compound; space group; system; functional; average outward displacement of the defect's nearest neighbors [Å]; largest displacement of a host atom [Å]
CdPtF6; R-3; neutral Pt vacancy, 32-atom cell; DFT (PBE); 0.445; 0.451
Ge3Si3N8; Imm2; neutral Si vacancy (6-fold site), 28-atom cell; DFT (PBE); 0.392; 0.668
ZrN; P63/mmc; neutral Zr vacancy, under +1.5% of biaxial strain in the (0001) plane, 36-atom cell; DFT (PBEsol); 0.120; 0.124
RhCuAl2; P4/mmm; neutral Rh-on-Cu antisite, 32-atom cell; DFT (PBE); 0.001; 0.009
Mg4CdZnO6; P2/m; neutral O vacancy (site 2 of 4), 24-atom cell; DFT (r2SCAN); -0.034; 0.294
InGaAlP3; No. 156; neutral missing phosphorus atom (next to 3 Al and 1 Ga), 36-atom cell; DFT (PBE); -0.160; 0.440
Pd6ZnPb; No. 123; neutral zinc-on-palladium antisite defect (site 2 of 2), 32-atom cell; DFT (r2SCAN); -0.023; 0.093
Si4CGe3; No. 160; neutral missing silicon atom (site 3 of 4), 32-atom cell; DFT (PBEsol); 0.220; 0.564